Simulation summary

| compound | space group | case | theory | E_vac − E_CBM [eV] |
|---|---|---|---|---|
| (100) EuFCl surface | P4/nmm | 8.0 Å thick film | hybrid DFT (HSE06) | 1.32 |